Simulation summary

LaNi4Sn2 in #140 | r2SCAN | density 8.66 g cm⁻³ | signed distance to the hull of all other phases (positive above) 6 meV/atom | cohesion energy 4.56 eV per atom | DOS at EF 0.56 per eV per atom
WB2PS3 in P-3m1 | r²SCAN+rVV10 | density 5.21 g cm⁻³ | signed distance to the hull of all other phases (positive above) 143 meV/atom | cohesion energy 5.36 eV per atom
VMo2C2 in #62 | r2SCAN | density 8.02 g cm⁻³ | cohesion energy 6.53 eV per atom | DOS at EF 0.554 per eV per atom
La2Cu6Al11 in #166 | r2SCAN | density 5.12 g cm⁻³ | cohesion energy 4.06 eV per atom | DOS at EF 0.34 per eV per atom
CsMgSb in #129 | r2SCAN | density 4.21 g cm⁻³ | cohesion energy 2.39 eV per atom
SnTe in #62 | r²SCAN+rVV10 | density 6.35 g cm⁻³ | cohesion energy 3.26 eV per atom [experiment: SnTe (Fm-3m): density = 6.445 g/cm³ (single crystal, 300 K), cohesive energy = 568 kJ/mol (heats of formation)]
AgBr in F-43m | r2SCAN | density 5.12 g cm⁻³ | cohesion energy 2.52 eV per atom [experiment: AgBr (Fm-3m): cohesive energy = 2.55 eV per atom; AgBr (NaCl structure, Fm-3m): density = 6.5 g/cm³]
Zr3V5N4 in Pmm2, no spin | PBE | density 6.57 g cm⁻³ | cohesion energy 6.61 eV per atom | DOS at EF 0.57 per eV per atom